{"formula": "a-SiO2 with a surface OH coverage of 4.1 per nm²", "case": "reaction O-H* + Ru(PhEt)(Et-chd) → O-Ru(PhEt)(Et-chd·H)* (Ru(PhEt)(Et-chd) = (1-ethyl-1,4-cyclohexadiene)(ethylbenzene)ruthenium) at a full inhibitor layer of trimethoxy(propyl)silane (bound by Si(nPr)(OMe)3 + H* → SiC5H13O2* + CH4O; 2.8 per nm²), 1.45 nm² cell", "xc": "rev-vdW-DF2//r²SCAN+rVV10", "remark": "not checked against measurements; a structure isn't fully relaxed; from a constrained structure, not a true saddle; one patch of a glass that a learned potential made; the slab has a lower form", "TS energy relative to separated reactants [eV]": 5.86, "change in transition-state energy due to the inhibitor (inhibited − uninhibited, most favorable site on each) [eV]": 6.50}
{"formula": "NH2/NH-terminated amorphous Si3N4 (4.3 NH2/nm², 4.3 NH/nm²)", "case": "reaction N-H* + Ru(EtCp)(dmpd) → N-Ru(EtCp)* + Hdmpd (Ru(EtCp)(dmpd) = (2,4-dimethylpentadienyl)(ethylcyclopentadienyl)ruthenium) at a full inhibitor layer of acetic acid (bound by AcOH + NH2* → C2H3O2* + NH3; 4.3 per nm²), less one molecule per cell,, 1.16 nm² cell", "xc": "optB88-vdW//r²SCAN+rVV10", "remark": "not checked against measurements; from a constrained structure, not a true saddle; its edge-sharing tetrahedra may be unusually reactive; one patch of a glass that a learned potential made; the slab has a lower form", "TS energy relative to separated reactants [eV]": 1.86, "activation energy from the adsorbed state [eV]": 3.12, "change in transition-state energy due to the inhibitor (inhibited − uninhibited, most favorable site on each) [eV]": 1.80}
{"formula": "clean W(110) surface", "case": "reaction AlEt3 → AlEt2* + Et* (AlEt3 = triethylaluminium) at a full inhibitor layer of aniline (bound by aniline → C6H6N* + ½ H2; 2.0 per nm²), less one molecule per cell,, 1.48 nm² cell", "xc": "optB88-vdW//r²SCAN+rVV10", "remark": "not checked against measurements; an unconfirmed saddle", "TS energy relative to separated reactants [eV]": -2.04, "activation energy from the adsorbed state [eV]": 0.10, "change in transition-state energy due to the inhibitor (inhibited − uninhibited, most favorable site on each) [eV]": 0.11}
{"formula": "clean Ru(0001) surface", "case": "reaction HfCl4 → HfCl3* + Cl* at a full inhibitor layer of acetic acid (bound by AcOH → C2H3O2* + ½ H2; 7.6 per nm²), less one molecule per cell,, 1.57 nm² cell", "xc": "r²SCAN+rVV10", "remark": "not checked against measurements; the inhibitors move aside, over an unknown barrier", "TS energy relative to separated reactants [eV]": -0.55, "activation energy from the adsorbed state [eV]": 0.77, "change in transition-state energy due to the inhibitor (inhibited − uninhibited, most favorable site on each) [eV]": 2.27, "adsorbed-product state energy with respect to the isolated reactants [eV]": -1.70}
{"formula": "a-Al2O3 with a surface OH coverage of 7.2 per nm²", "case": "reaction [C4H10O3P]* + Mo(cht)(CO)3 → [C4H10O3P]Mo(cht)(CO)2* + CO (Mo(cht)(CO)3 = tricarbonyl(cycloheptatriene)molybdenum) at a full inhibitor layer of butylphosphonic acid (bound by BuPO3H2 + OH* → PC4H10O3* + H2O; 5.4 per nm²), less one molecule per cell,, 1.11 nm² cell", "xc": "rev-vdW-DF2//r²SCAN+rVV10", "remark": "not checked against measurements; an unconfirmed saddle; one patch of a glass that a learned potential made; the reference layer relaxed to a lower form; the slab has a lower form", "TS energy relative to separated reactants [eV]": 1.66, "activation energy from the adsorbed state [eV]": 2.34}
{"formula": "a-HfO2 with a surface OH coverage of 6.7 per nm²", "case": "reaction O-H* + HfCp(OMe)3 → O-Hf(OMe)3* + CpH (HfCp(OMe)3 = (cyclopentadienyl)trimethoxohafnium) at a full inhibitor layer of bis(dimethylamino)dimethylsilane (bound by SiMe2(NMe2)2 + H* → SiC4H12N* + C2H7N; 1.7 per nm²), 1.19 nm² cell", "xc": "HSE06-D3(BJ)//r²SCAN+rVV10", "remark": "not checked against measurements; one patch of a glass that a learned potential made", "TS energy relative to separated reactants [eV]": 0.23, "activation energy from the adsorbed state [eV]": 1.18, "change in transition-state energy due to the inhibitor (inhibited − uninhibited, most favorable site on each) [eV]": 1.83, "adsorbed-product state energy with respect to the isolated reactants [eV]": -1.90, "reaction energy from the separated reactants to the separated products [eV]": -1.44}
{"formula": "bare TiN(100)", "case": "reaction [C5H7O2]* + Mo(PhEt)2 → [C5H7O2]Mo(PhEt)* + PhEt (Mo(PhEt)2 = bis(ethylbenzene)molybdenum) at a full inhibitor layer of acetylacetone (enol) (bound by Hacac → C5H7O2* + ½ H2; 3.4 per nm²), 1.78 nm² cell", "xc": "rev-vdW-DF2//r²SCAN+rVV10", "remark": "not checked against measurements; a higher saddle may lie on the way; from a constrained structure, not a true saddle", "TS energy relative to separated reactants [eV]": 3.91, "activation energy from the adsorbed state [eV]": 4.50}
{"formula": "clean Cu(111) surface", "case": "reaction C3H7Cl2Si* + H2O → C3H8Cl2Si + OH* at a full inhibitor layer of trichloro(propyl)silane (bound by Si(nPr)Cl3 → SiC3H7Cl2* + Cl*; 2.0 per nm²), 1.48 nm² cell", "xc": "RPBE//r²SCAN+rVV10", "remark": "r2SCAN+rVV10 missed its lab check on layers' densities and losses", "TS energy relative to separated reactants [eV]": 1.45, "adsorbed-product state energy with respect to the isolated reactants [eV]": 0.33, "reaction energy from the separated reactants to the separated products [eV]": -0.31, "product desorption energy [eV]": -0.64}